Calculated properties

| Compound | Symmetry | System | Theory | Remark | Result |
|---|---|---|---|---|---|
| cubic Cr3Ni2Rb2O12 | P213, cubic | temperature: 300 | Boltzmann equation in r2SCAN+U | without scattering by spins | κl,avg (300 K, phonon BTE, r2SCAN+U) 0.90 W m-1 K-1; lattice thermal conductivity along the least conductive direction at 300 K (BTE, r2SCAN+U) 0.90 W m-1 K-1; ratio of maximum to minimum directional lattice thermal conductivity at 300 K from the Boltzmann transport equation with r2SCAN+U 1.00 |
| hexagonal GaTlO3 | P63/mmc, hexagonal | - | G₀W₀@r2SCAN (with r2SCAN's spin-orbit coupling added) | - | theoretical minimum direct band gap (G0W0+SOC) 1.79 eV; theoretical offset of the smallest direct gap above the band gap in G0W0 with SOC 0.10 eV |